Calculated properties

At the r2SCAN+rVV10 level, the etch step (*O)Si(CH3)3 + HCl(g) → *OH + SiCl(CH3)3(g) (HCl breaking the last Si-O back bond) on low-cristobalite SiO2(101) carrying 4.9 single silanol (≡Si–OH) sites per nm² (in-plane cell area of 1.63 nm²) (remark: so low a frequency is only rough) shows a lower bound on the transition state's imaginary frequency of 160 cm-1.

At the r2SCAN+rVV10 level, the reaction APTES → C9H22NO3Si* + H* (by N-H scission; APTES = (3-aminopropyl)triethoxysilane) on a-HfO2 with an OH site density of 6.7 sites/nm² (supercell area of 1.19 nm²) (remark: an unconfirmed saddle; one patch of a glass that a learned potential made) shows a lower bound on the transition state's imaginary frequency of 123 cm-1.

At the r2SCAN+rVV10 level, the etch step (*Ge)SiCl3 → *GeCl + SiCl2(g) (SiCl2 leaving; once the site has reacted with 2 Cl2) on Si0.5Ge0.5(100)(2×1) with two Cl per dimer (one on each atom) (at the Si that starts bonded to Cl at 2.07, Cl at 2.07, Cl at 2.08, Cl at 2.69 and Ge at 2.55 Å, whose 2.07 Å bond breaks, whose 2.55 Å bond breaks, 1.22 nm² cell) (remark: includes the strain of a crowded layer; one random arrangement of the alloy; so low a frequency is only rough) shows a lower bound on the transition state's imaginary frequency of 49 cm-1.

At the r2SCAN+rVV10 level, the etch step *Ga + *OH + HF(g) + HF(g) → *Ga-F + HF(g) + H2O(g) (HF turning OH into H2O, with a second HF as the proton's relay, with its F going to Ga) on amorphous InGaZnO4 with a surface OH concentration of 6.9 × 10¹⁴ cm⁻² (cell area 1.16 nm²) (remark: one patch of a glass that a learned potential made; the saddle covers only a later part of the step; the surface is metastable, as it has a lower form) shows a lower bound on the transition state's imaginary frequency of 45 cm-1.

At the r2SCAN+rVV10 level, the etch step CF3I(g) → CF2 (on 1 N) + F (on 1 Si) + I (on 1 Si) (CF3I breaking its C-I bond) on bare β-Si3N4(0001) (1.50 nm² cell) (remark: the surface is metastable, as it has a lower form; so low a frequency is only rough) shows a lower bound on the transition state's imaginary frequency of 190 cm-1.

According to r2SCAN+rVV10, the etch step *ZrF4 + HCl(g) → *ZrF4-Cl + H (on 1 O) (HCl splitting its H-Cl bond) on fluorinated monoclinic ZrO2(-111), with 18.0 F per nm² (at a site with one Zr that starts bonded to O at 1.97, O at 1.99, O at 2.24, F at 2.02, F at 2.07, F at 2.16 and F at 2.36 Å, 1.33 nm² cell) (remark: the saddle may be that of another motion; the surface is metastable, as it has a lower form; so low a frequency is only rough) has a lower bound on the transition state's imaginary frequency of 48 cm-1.

According to r2SCAN+rVV10, the etch step *Ga + *OH + HF(g) → *Ga-F + H2O(g) (HF turning OH into H2O) on GaN(10-10), with one OH on each top Ga and one H on each top N (0.99 nm² cell) (remark: so low a frequency is only rough) has a lower bound on the transition state's imaginary frequency of 161 cm-1.

At the r2SCAN+rVV10 level, the reaction Ru(tmm)(CO)3 → Ru(tmm)(CO)2* + CO (Ru(tmm)(CO)3 = tricarbonyl(trimethylenemethane)ruthenium) on 4H-SiC(0001), with one OH on each top Si atom (0.98 nm² cell) (remark: on the hexagonally stacked one of this polytype's two terraces) shows a lower bound on the transition state's imaginary frequency of 29 cm-1 and a zero-point correction to the transition-state energy (relative to the separated reactants) of -0.03 eV.

At the r2SCAN+rVV10 level, the etch step (*Si)2(*SiH)SiH + H2O(g) + H2O(g) → (*Si)2(*SiH)Si(OH) + H2(g) + H2O(g) (H2O replacing H, with a second H2O as the proton's relay) on Si(100)-(2×1), with one H on each dimer atom (1.18 nm² cell) shows a lower bound on the transition state's imaginary frequency of 739 cm-1.

According to r2SCAN+rVV10, the etch step (*Ge)2(*GeH)GeH + H2O(g) → (*Ge)2GeH(OH) + *GeH2 (H2O breaking the Ge-Ge dimer bond) on germanium (100) surface in the 2×1 reconstruction with one hydrogen atom at each end of every dimer (in-plane cell area of 1.28 nm²) (remark: so low a frequency is only rough) has a lower bound on the transition state's imaginary frequency of 162 cm-1.

At the r2SCAN+rVV10 level, the etch step (*Br)2(*O)3AlBr → the surface without it + AlBr3(g) (AlBr3 leaving; once the site has reacted with 3 HBr) on α-Al2O3 (0001) surface without adsorbates (in-plane cell area of 1.37 nm²) (remark: the saddle covers only part of the step; so low a frequency is only rough) shows a lower bound on the transition state's imaginary frequency of 66 cm-1.

At the r2SCAN+rVV10 level, the reaction C2H5S* → C2H4 + SH* at a full inhibitor layer of diethyl sulfide (bound by Et2S → C2H5S* + C2H5*; 2.7 per nm²) on bare W(110) (1.48 nm² cell) shows a lower bound on the transition state's imaginary frequency of 560 cm-1.

At the r2SCAN+rVV10 level, the reaction N-H* + Mo(C6H6)2 → N-Mo(C6H6)(C6H6·H)* on AlN(0001) with θ(NH2) = 0.75 and θ(NH3) = 0.25 per top-layer Al atom (supercell area of 1.00 nm²) (remark: the polar slab has an unscreened field) shows a lower bound on the transition state's imaginary frequency of 982 cm-1.